DFT results

Calculations on zinc-blende gallium nitride with r²SCAN+D4 yield a m_h* (harmonic average over directions) of 0.383 m_e. Experimentally, GaN (hexagonal, P63mc) has a hole mass of 0.8 m_e (300 K).
With PW91, we obtain for trigonal MnNbP2 [P-3m1] a DOS near E_F (about ±0.2 eV) of 0.603 states/eV per atom, a mean Fermi velocity ⟨v_F⟩ of 2.994 10⁵ m/s, a spin polarization ratio near the Fermi energy of -10.00 % and a largest on-site spin moment of 1.940 μB.